1. CuCo2S4 (copper cobalt sulfide) [I41/amd, tetragonal], substitutional bismuth on the copper site, 1/4 substitution: rev-vdW-DF2 density of states within about 0.4 eV of the Fermi energy 0.370 states/eV per atom
2. Ti3Nb2C2N3 [Imm2]: r²SCAN+rVV10 density of states within about 0.4 eV of the Fermi energy 0.393 states/eV per atom
3. TaWS4 [P-6m2, hexagonal], substitutional phosphorus on the sulfur site (next to 3 Ta), 1/16 substitution: DFT (PBEsol) density of states within about 0.4 eV of the Fermi energy 0.345 states/eV per atom
4. Ge5C [I-4m2, tetragonal], substitutional aluminum on the carbon site, 1/5 substitution: DFT-LDA density of states within about 0.4 eV of the Fermi energy 0.147 states/eV per atom
5. Ge3C [P3m1, trigonal], neutral germanium vacancy defect (next to 1 C), cell size N_atoms = 36: GFN1-xTB (tight binding) density of states within about 0.4 eV of the Fermi energy 0.125 states/eV per atom
6. TiNbCo4 [F-43m, cubic], neutral cobalt-on-titanium antisite defect, cell size N_atoms = 24: DFT (PBEsol) density of states within about 0.4 eV of the Fermi energy 1.430 states/eV per atom
7. ordered Na0.5Li0.5AuGe [Imm2, orthorhombic], neutral sodium vacancy defect, cell size N_atoms = 24: DFT (PBE) density of states within about 0.4 eV of the Fermi energy 0.318 states/eV per atom
8. V2W2MoC3N2 [Cm, monoclinic], substitutional sulfur on the carbon site (next to 2 Mo, 1 V and 3 W), x_S = 11.1%: r2SCAN meta-GGA density of states within about 0.4 eV of the Fermi energy 0.187 states/eV per atom
9. ordered Si2.5Ge0.5C2 [Cm, monoclinic], neutral carbon vacancy defect (site 4 of 4), cell size N_atoms = 30: PBEsol+D3(BJ) density of states within about 0.4 eV of the Fermi energy 0.068 states/eV per atom
10. CeNiAs [P63/mmc, hexagonal], neutral cerium vacancy defect, cell size N_atoms = 24: DFT (PBE) (remark: doubtful) density of states within about 0.4 eV of the Fermi energy 1.461 states/eV per atom, spin polarisation in the vicinity of the Fermi level 48.75 %
11. In5GaN3As3 [P31m], Ge substituting for In (3-fold site), 20% Ge: DFT-LDA density of states within about 0.4 eV of the Fermi energy 0.178 states/eV per atom
12. orthorhombic dimolybdenum carbide, substitutional boron on the carbon site, x_B = 25%: WC density of states within about 0.4 eV of the Fermi energy 0.541 states/eV per atom